Computed values

crystal, case, method, remark, out-of-plane IR intensity per cell [km/mol]
amorphous SiO₂ surface with 4.1 OH groups per nm², "band of the rock of CH2 bonded to C and N (mixed with the rock of CH3 bonded to C; rock of CH3 bonded to N; the higher in wavenumber of 2 such; one mode per cell) at the reacting site before the step O-H* + (O)2Hf(NEtMe)2* → (O)3Hf(NEtMe)* + HNEtMe (earlier: Hf(NEtMe)4 binds at O-H and loses NEtMe as HNEtMe, then the grafted group loses NEtMe as HNEtMe to another O-H), 1.5 nm² supercell", r2SCAN+rVV10, "not checked against measurements; one small patch, and a learned potential made the glass", 0.0
amorphous InGaZnO₄ surface with 6.9 OH groups per nm², "band of the O-H stretch of hydrogen-bonded OH bonded to two Zn (one mode per cell) at the reacting site after the step O-H* + AlMe3 → O-AlMe2* + CH4, 1.2 nm² supercell", PBEsol, "not checked against measurements; one small patch, and a learned potential made the glass; the product may have lower forms", 23
(110)-oriented silicon with hydrogen surface termination outside the reaction site, "band of the antisymmetric Sn-H stretch of SnH3 bonded to Si (one mode per cell) at the reacting site after the step SnH4(g) → SnH3* + H* (at two bonded surface atoms (bare Si and bare Si)), 1.3 nm² supercell", rev-vdW-DF2, not checked against measurements; the product may have lower forms, 0.0
β-Si₃N₄(0001) with 6.0 NH₂/nm² and 6.0 NH/nm², "band of the antisymmetric N-H stretch of weakly hydrogen-bonded NH2 bonded to Hf and Si (the lower in wavenumber of 2 such; one mode per cell) at the reacting site before the step N-HfCl(NH2)2* + NH3 → N-Hf(NH2)3* + HCl (earlier: HfCl4 binds at N-H and loses Cl as HCl, then NH3 replaces the grafted group's Cl with NH2, releasing HCl (twice)), 1.5 nm² supercell", PBEsol, not checked against measurements, 19